Calculated properties

We ran r2SCAN on Cl on O's site next to Si on Zr's site in monoclinic ZrO2 (P21/c) (charge -1, at a 3-fold site of O, C1 symmetry, local vibrational mode: the only one, mainly a stretch of O-Si) (remark: its lab check passed, but had no case like this; may lie within the host's longitudinal optical band) and found that its ω_harm is 825 cm-1 and its harmonic vibrational frequency with silicon-30 substituted for the defect's silicon-28 atom is 820 cm-1.